Compound, Space group, Method, Remark, Result
WTaGe2, Pm, DFT-PBEsol, without LO-TO splitting, highest phonon wavenumber at q = 0 (without LO–TO splitting) 269 cm-1
AlFe3Ge2, Cmmm, hybrid DFT (HSE06), -, cell volume per atom 15 A^3/atom
In2C3N6, C2/m, DD-RSH-CAM+SOC, -, theoretical Eg 3.0 eV
BaHOBr, P63mc, hybrid DFT (HSE06), -, softest optical mode frequency at q = 0 (negative if unstable) 21.99 cm-1